DFT results

tetragonal TiZnN₂ [I-42d], carbon-for-nitrogen substitution (C(N)), on 1 of 16 sublattice sites by r2SCAN => substitution energy 4.0 eV
tetragonal ZnPt₉Hf₂ [P4/mmm], copper-for-platinum substitution (Cu(Pt)) (site 2 of 4), on 1 of 18 sublattice sites by PET-OMat-S (machine-learned potential) => substitution energy 0.8 eV
W2FeB2 [P4/mbm], Cu substituting for Fe, 1 in 6 by MS-PBEl (remark: doubtful: it includes the strain energy of another functional's geometry) => substitution energy 1.2 eV
NbPt2 [Immm], Sb substituting for Nb, 1 in 9 by r2SCAN+SOC (remark: doubtful: it includes the strain energy of another functional's geometry) => substitution energy 2.4 eV
rhombohedral CuSr₂Si [R3m], potassium-for-strontium substitution (K(Sr)) (site 2 of 2), on 1 of 26 sublattice sites by r2SCAN => substitution energy 1.0 eV
tetragonal AlZn₂Rh₄Ti [P4/mmm], vanadium-for-titanium substitution, on 1 of 4 sublattice sites by optB88-vdW (remark: doubtful: it includes the strain energy of another functional's geometry) => substitution energy 1.3 eV
A15 AlNb₃ [Pm-3n], cadmium-for-niobium substitution (Cd(Nb)), on 1 of 24 sublattice sites by r2SCAN => substitution energy 0.3 eV
trigonal Ga₂Ir₂LaSr [P-3m1], copper-for-iridium substitution (Cu(Ir)), on 1 of 8 sublattice sites by PBEsol => substitution energy 0.6 eV